Sr2AgF7 in C2/c
functional: DFT-r2SCAN
volume: 14.3 Å³/atom

Ta3Sb4 in C2/m
functional: r²SCAN+rVV10
volume: 21.2 Å³/atom

MoH2F8 in P1
functional: r²SCAN+rVV10
volume: 12.2 Å³/atom

AsTeO4Br in P2_1/m
functional: r²SCAN+rVV10
volume: 17.5 Å³/atom

Sc4B in R-3m
functional: DFT-r2SCAN
volume: 20.5 Å³/atom

Ag2CuPS4 in I-4
functional: DFT-r2SCAN
volume: 19.9 Å³/atom

CaMg3Zn2Bi4 in C2/m
functional: r²SCAN+rVV10
volume: 27.2 Å³/atom

IrV2O5 in Cc
functional: r²SCAN+U
volume: 10.5 Å³/atom

Y2PtSe4 in P4/mmm
functional: r²SCAN+rVV10
volume: 24.2 Å³/atom

Rb7Mg3Os2Ta2O12F9 in P4/nmm
functional: DFT-r2SCAN
volume: 13.0 Å³/atom

Cu2MnHfS4 in Pc
functional: r²SCAN+rVV10
volume: 17.8 Å³/atom

BiAuO(SO4) in P21/c
functional: r²SCAN+rVV10
volume: 14.9 Å³/atom